compound	system	functional	remark	result
a-Al$_2$O$_3$ slab with 7.2 surface OH per nm²	reaction [C2H3O2]* + Ru(EtCp)2 → EtCp* + [C2H3O2]Ru(EtCp)* (Ru(EtCp)2 = bis(ethylcyclopentadienyl)ruthenium) at a full inhibitor layer of acetic acid (bound by AcOH + OH* → C2H3O2* + H2O; 5.4 per nm²), 1.11 nm² slab cell, gas phase at 10 Pa	transition-state theory on HSE06-D3(BJ)//r2SCAN+rVV10	not checked against measurements; crowded by its periodic images; from a constrained structure, not a true saddle; one patch of a glass that a learned potential made; the reference layer relaxed to a lower form; the slab has a lower form; with estimated vibrations	Arrhenius activation energy of the reaction from the adsorbed state (250 °C) 5.50 eV; log10 of the rate constant of the reaction from the adsorbed state in s⁻¹ (250 °C) -41.1
amorphous Si$_3$N$_4$ with 4.3×10¹⁴ cm⁻² NH$_2$ and 4.3×10¹⁴ cm⁻² NH	reaction AsH3 → AsH2* + H* (with the H going to the surface's N, opening one of the surface's Si-N bonds), 1.16 nm² slab cell, gas phase at 10 Pa	transition-state theory on optB88-vdW//r2SCAN+rVV10	r2SCAN+rVV10 missed its lab check on sticking probabilities; its edge-sharing tetrahedra may be unusually reactive; one patch of a glass that a learned potential made; the slab has a lower form	Arrhenius activation energy of the reaction from the adsorbed state (250 °C) 1.13 eV; log10 of the rate constant of the reaction from the adsorbed state in s⁻¹ (250 °C) 1.4; log10 of the reverse rate constant in s⁻¹ (250 °C) 5.1; log10 of the forward rate per site in s⁻¹, ignoring the reverse reaction (250 °C) -6.3
amorphous MoO$_3$ with an OH density of 4.1 nm⁻², as a model of native Mo oxide	reaction O-H* + Hf(NMe2)4 → O-Hf(NMe2)3* + HNMe2 (Hf(NMe2)4 = tetrakis(dimethylamido)hafnium) at a full inhibitor layer of ethanol (bound by EtOH + OH* → C2H5O* + H2O; 3.4 per nm²), less one molecule per cell,, 1.46 nm² slab cell, gas phase at 10 Pa	transition-state theory on r2SCAN+rVV10	not checked against measurements; a structure isn't fully relaxed; from a constrained structure, not a true saddle; may be too low, as electrons probably enter the slab's coarsely sampled conduction band; one patch of a glass that a learned potential made; the true top may be higher; with estimated vibrations	Arrhenius activation energy of the reaction from the adsorbed state (250 °C) 0.14 eV; log10 of the prefactor of the reaction from the adsorbed state in s⁻¹ (250 °C) 13.1; log10 of the rate constant of the reaction from the adsorbed state in s⁻¹ (250 °C) 11.8; log10 of the reverse rate constant in s⁻¹ (250 °C) 6.0; log10 of the reaction probability per collision (250 °C) 0.0
amorphous SiO2 with 4.1 OH per nm²	reaction O-H* + Ta(NMe2)5 → O-Ta(NMe2)4* + HNMe2 (Ta(NMe2)5 = pentakis(dimethylamido)tantalum) at a full inhibitor layer of bis(dimethylamino)dimethylsilane (bound by SiMe2(NMe2)2 + H* → SiC4H12N* + C2H7N; 2.1 per nm²), less one molecule per cell,, 1.45 nm² cell, gas at 10 Pa	transition-state theory on rev-vdW-DF2//r2SCAN+rVV10	not checked against measurements; one patch of a glass that a learned potential made; the reference layer relaxed to a lower form; the slab has a lower form; with estimated vibrations	Arrhenius activation energy of the reaction from the adsorbed state (250 °C) 0.47 eV; log10 of the rate constant of the reaction from the adsorbed state in s⁻¹ (250 °C) 9.8; log10 of the reverse rate constant in s⁻¹ (250 °C) 13.0; log10 of the reaction probability per collision (250 °C) -3.3
a-HfO$_2$ slab with 6.7 surface OH per nm²	reaction butanal → C4H7O* + H* (as an enolate), 1.19 nm² slab cell, gas phase at 10 Pa	transition-state theory on optB88-vdW//r2SCAN+rVV10	r2SCAN+rVV10 missed its lab check on sticking probabilities; one patch of a glass that a learned potential made	Arrhenius activation energy of the reaction from the adsorbed state (250 °C) 0.84 eV; log10 of the rate constant of the reaction from the adsorbed state in s⁻¹ (250 °C) 4.5; log10 of the reverse rate constant in s⁻¹ (250 °C) 7.2; log10 of the forward rate per site in s⁻¹, ignoring the reverse reaction (250 °C) 2.0
pristine W(110)	reaction [C4H10O3P]H* + Hf(NMe2)4 → [C4H10O3P]Hf(NMe2)3* + HNMe2 (Hf(NMe2)4 = tetrakis(dimethylamido)hafnium) at a full inhibitor layer of butylphosphonic acid (bound by BuPO3H2 → PC4H10O3* + ½ H2; 5.4 per nm²), 1.48 nm² slab cell, gas phase at 10 Pa	transition-state theory on r2SCAN+rVV10	not checked against measurements; from a constrained structure, not a true saddle; with estimated vibrations	Arrhenius activation energy of the reaction from the adsorbed state (250 °C) 4.77 eV; log10 of the prefactor of the reaction from the adsorbed state in s⁻¹ (250 °C) 8.5; log10 of the rate constant of the reaction from the adsorbed state in s⁻¹ (250 °C) -37.4; log10 of the reaction probability per collision (250 °C) -51.0
pristine Ru(0001)	reaction HfCp2Cl2 → C10H9Cl2Hf* + H* (by C-H scission; HfCp2Cl2 = dichlorobis(cyclopentadienyl)hafnium) at a full inhibitor layer of acetylacetone (enol) (bound by Hacac → C5H7O2* + ½ H2; 2.5 per nm²), less one molecule per cell,, 1.57 nm² slab cell, gas phase at 10 Pa	transition-state theory on r2SCAN+rVV10	not checked against measurements; with estimated vibrations	Arrhenius activation energy of the reaction from the adsorbed state (250 °C) 0.85 eV; log10 of the prefactor of the reaction from the adsorbed state in s⁻¹ (250 °C) 13.1; log10 of the rate constant of the reaction from the adsorbed state in s⁻¹ (250 °C) 4.9; log10 of the reverse rate constant in s⁻¹ (250 °C) 9.3; log10 of the reaction probability per collision (250 °C) -1.6
bare TiN(100)	reaction SiMe2(tBu)(NMe2) → C8H20NSi* + H* (by C-H scission, on the surface's metal atoms; SiMe2(tBu)(NMe2) = (tert-butyl)(dimethylamino)dimethylsilane), 1.16 nm² cell, gas at 10 Pa	transition-state theory on optB88-vdW//r2SCAN+rVV10	r2SCAN+rVV10 missed its lab check on sticking probabilities; with estimated vibrations	Arrhenius activation energy of the reaction from the adsorbed state (250 °C) 1.67 eV; log10 of the rate constant of the reaction from the adsorbed state in s⁻¹ (250 °C) -3.4; log10 of the reverse rate constant in s⁻¹ (250 °C) 2.2; log10 of the reaction probability per collision (250 °C) -13.8
pristine Cu(111)	reaction BuCCH → C6H9* + H* (by C-H scission; BuCCH = 1-hexyne), 0.88 nm² slab cell, gas phase at 10 Pa	transition-state theory on r2SCAN+rVV10	this method missed its lab check on sticking probabilities	Arrhenius activation energy of the reaction from the adsorbed state (250 °C) 1.48 eV; log10 of the prefactor of the reaction from the adsorbed state in s⁻¹ (250 °C) 14.2; log10 of the rate constant of the reaction from the adsorbed state in s⁻¹ (250 °C) 0.0; log10 of the reverse rate constant in s⁻¹ (250 °C) 2.9; log10 of the reaction probability per collision (250 °C) -0.2
hydroxylated monoclinic ZrO$_2$ (-111) surface with a bridging OH density of 4.5 nm⁻²	reaction HfCpCl3 → Hf(C5H5)Cl2* + Cl* (HfCpCl3 = trichloro(cyclopentadienyl)hafnium), 1.33 nm² slab cell, gas phase at 10 Pa	transition-state theory on optB88-vdW//r2SCAN+rVV10	r2SCAN+rVV10 missed its lab check on sticking probabilities; includes a rearrangement of the surface	Arrhenius activation energy of the reaction from the adsorbed state (250 °C) 0.76 eV; log10 of the rate constant of the reaction from the adsorbed state in s⁻¹ (250 °C) 5.0; log10 of the forward rate per site in s⁻¹, ignoring the reverse reaction (250 °C) 4.0
a-TiO$_2$ slab with 4.1 surface OH per nm²	reaction [C4H9S]* + Ru(tmm)(CO)3 → [C4H9S]Ru(tmm)(CO)2* + CO (Ru(tmm)(CO)3 = tricarbonyl(trimethylenemethane)ruthenium) at a full inhibitor layer of butanethiol (bound by BuSH + OH* → C4H9S* + H2O; 2.7 per nm²), less one molecule per cell,, 1.46 nm² slab cell, gas phase at 10 Pa	transition-state theory on ωB97M-V//r2SCAN+rVV10	not checked against measurements; from a constrained structure, not a true saddle; one patch of a glass that a learned potential made; with estimated vibrations	Arrhenius activation energy of the reaction from the adsorbed state (250 °C) 1.00 eV; log10 of the rate constant of the reaction from the adsorbed state in s⁻¹ (250 °C) 3.5; log10 of the reverse rate constant in s⁻¹ (250 °C) 7.0; log10 of the reaction probability per collision (250 °C) -8.6
pristine Mo(110)	reaction InMe3 → InMe2* + Me* (InMe3 = trimethylindium) at a full inhibitor layer of butanethiol (bound by BuSH → C4H9S* + ½ H2; 5.9 per nm²), less one molecule per cell,, 1.54 nm² slab cell, gas phase at 10 Pa	transition-state theory on r2SCAN+rVV10	not checked against measurements; from a constrained structure, not a true saddle; the inhibitors move aside, over an unknown barrier; the top may be a constrained point on the way into the layer; with estimated vibrations	Arrhenius activation energy of the reaction from the adsorbed state (250 °C) 0.59 eV; log10 of the prefactor of the reaction from the adsorbed state in s⁻¹ (250 °C) 11.1; log10 of the rate constant of the reaction from the adsorbed state in s⁻¹ (250 °C) 5.4; log10 of the reaction probability per collision (250 °C) -8.2